Simulation summary

Formula & Symmetry & System & Method & Remark & DOS within ~0.4 eV of EF [states/eV per atom] \\
\hline
TaB2 & P-3m1, #164 & - & LDA & - & 0.336 \\
Na3HgF6 & R3, #146 & neutral vacant sodium site (Va_Na) (site 1 of 3), 30-atom cell & r²SCAN & doubtful: the average over energy may be far from the value at the Fermi level itself, and can even change the other way & 0.567 \\
Sc2PdCu & Fm-3m, #225 & neutral vacant copper site (Va_Cu), 32-atom cell & rVV10+U & - & 0.868 \\
Hf3Se4Te2 & P3m1, #156 & - & LDA & - & 0.189 \\